Simulation summary

The (10-10) surface of Ca2RhIn3 (P63/mmc) (10.2 Å film) was studied in DFT-PBEsol, where its N(E) within ~0.2 eV of EF equals 0.666 states/eV per atom.

The (101) surface of La5Zn4Al (P4/mmm) (10.9 Å film) was studied in r2SCAN+SOC, where its N(E) within ~0.2 eV of EF equals 0.892 states/eV per atom.

Within DFT (r2SCAN), the (100) surface of LaFeCN (P4/nmm) (3.6 Å film) (remark: doubtful) is found to have a N(E) within ~0.2 eV of EF of 0.347 states/eV per atom.

Within DFT (r2SCAN), a (100) film of YRh₂Ga₂ (~8 Å thick, indexed on the ordered crystal's axes, outermost Ga replaced by Zn) is found to have a N(E) within ~0.2 eV of EF of 0.454 states/eV per atom.

Within hybrid DFT (HSE06), a (110) film of CoPtCuAl₅ (about 8 Å thick, with titanium in place of the outermost aluminum) is found to have a N(E) within ~0.2 eV of EF of 0.338 states/eV per atom.

Pt₂Sn (I4/mmm) was studied in hybrid DFT (HSE06), where its N(E) within ~0.2 eV of EF equals 0.291 states/eV per atom and its mean carrier speed at the Fermi energy equals 12.29 10⁵ m/s.

Within DFT (r2SCAN), RhCo₂Al₃ (P4/mmm) is found to have a N(E) within ~0.2 eV of EF of 0.294 states/eV per atom, a spin polarization P close to the Fermi level of 42.67 % and a largest single-site spin moment (m_max) of 0.444 μB.

Within hybrid DFT (HSE06), TaAlB (Cmcm) is found to have a N(E) within ~0.2 eV of EF of 0.257 states/eV per atom.

A (10-10) film of Zr₆CO₂ (~15 Å thick, indexed on the ordered crystal's axes, outermost O replaced by Se) was studied in DFT (r2SCAN), where its N(E) within ~0.2 eV of EF equals 0.787 states/eV per atom.

Within DFT (LDA), Mg₄YCu₂ (R3̄m) is found to have a N(E) within ~0.2 eV of EF of 0.340 states/eV per atom.

The (110) surface of V₄GaGe (P4/mmm) (8.9 Å thick film) was studied in DFT-PBEsol, where its N(E) within ~0.2 eV of EF equals 1.102 states/eV per atom, its spin polarization P close to the Fermi level equals -19.52 % and its largest single-site spin moment (m_max) equals 0.817 μB.

The (101) surface of Ti₅ZnSb₂ (I4/mcm) (9.2 Å thick film) was studied in hybrid DFT (HSE06), where its N(E) within ~0.2 eV of EF equals 0.613 states/eV per atom.

The (10-10) surface of CaMgIn (P-62m) (20.7 Å film) was studied in hybrid DFT (HSE06) (remark: doubtful), where its N(E) within ~0.2 eV of EF equals 0.474 states/eV per atom.

ordered Mg₂In₂.₅Ga₀.₅ (P4/mmm) was studied in HSE12s, where its N(E) within ~0.2 eV of EF equals 0.339 states/eV per atom.

DyPtSb (F4̄3m) was studied in PBEsol+SOC, where its N(E) within ~0.2 eV of EF equals 2.474 states/eV per atom, its largest single-site spin moment (m_max) equals 4.648 μB and its maximum magnitude of the site-projected orbital moment equals 2.953 μB.

Within DFT (r2SCAN), Y₄RuCu₃ (P4/mmm) is found to have a N(E) within ~0.2 eV of EF of 0.631 states/eV per atom.

A sheet of ZrV₂Te₆ (C2/m) (2L) was studied in optB88-vdW (remark: doubtful: the cells may differ in a second way, such as a distortion that only some of them made, so their differences needn't come from the stated change), where its N(E) within ~0.2 eV of EF equals 0.603 states/eV per atom, its spin polarization P close to the Fermi level equals 67.30 % and its largest single-site spin moment (m_max) equals 1.515 μB.

The (101̄0) surface of ScCoGe (P6̄2m) (16.5 Å thick film) was studied in DFT-PBEsol, where its N(E) within ~0.2 eV of EF equals 0.768 states/eV per atom.

Rh₅Pd (P4/mmm) was studied in hybrid DFT (HSE06), where its N(E) within ~0.2 eV of EF equals 0.994 states/eV per atom.

Within DFT (r2SCAN), the (010) surface of NbW3Mo (Fmm2) (4.5 Å film) is found to have a N(E) within ~0.2 eV of EF of 0.969 states/eV per atom.

Within DFT-PBEsol, the (100) surface of AuAg4Al (Cmmm) (7.8 Å film) is found to have a N(E) within ~0.2 eV of EF of 0.364 states/eV per atom.

Within DFT (LDA), a (110) film of Ta₂WCu (roughly 9 angstroms thick) is found to have a N(E) within ~0.2 eV of EF of 0.811 states/eV per atom.

Within DFT-PBEsol, a (010) film of AuAsTe (~8 Å thick, indexed on the ordered crystal's axes, outermost As replaced by Sb) is found to have a N(E) within ~0.2 eV of EF of 0.389 states/eV per atom.

The (001) surface of NbCuTe2 (P21/m) (13.8 Å film) was studied in DFT (r2SCAN), where its N(E) within ~0.2 eV of EF equals 0.285 states/eV per atom.

A (10-10) film of Ca2YGa6 (about 13 Å thick ({11-20} on the underlying hexagonal axes), with Cd for the outermost Ca) was studied in DFT (LDA), where its N(E) within ~0.2 eV of EF equals 0.536 states/eV per atom.

Within r2SCAN+D3(BJ)+SOC, the (11-20) surface of Sc3HfC2S2 (P3m1) (8.5 Å film) is found to have a N(E) within ~0.2 eV of EF of 0.252 states/eV per atom.

Within DFT-PBEsol, a (010) film of Ni₃AsS (~13 Å thick, indexed on the ordered crystal's axes, outermost S replaced by Se) is found to have a N(E) within ~0.2 eV of EF of 0.736 states/eV per atom.

The (100) surface of Mn₂Zr₂CGe₂ (I4/mmm) (5.7 Å thick film) was studied in DFT (r2SCAN), where its N(E) within ~0.2 eV of EF equals 0.741 states/eV per atom, its spin polarization P close to the Fermi level equals -6.59 % and its largest single-site spin moment (m_max) equals 3.719 μB.

Within DFT-PBEsol, the (100) surface of indium(I) selenide (C2/m) (9.1 Å thick film) is found to have a N(E) within ~0.2 eV of EF of 0.082 states/eV per atom.

The (010) surface of TiW₃ (Immm) (6.6 Å thick film) was studied in DFT-PBEsol, where its N(E) within ~0.2 eV of EF equals 1.091 states/eV per atom.

The (101) surface of Y₂Sb (P4/nmm) (11.7 Å thick film) was studied in DFT (r2SCAN), where its N(E) within ~0.2 eV of EF equals 1.166 states/eV per atom.

The (010) surface of Ta₂W₂C₃Si (C2/m) (7.7 Å thick film) was studied in hybrid DFT (HSE06), where its N(E) within ~0.2 eV of EF equals 0.288 states/eV per atom.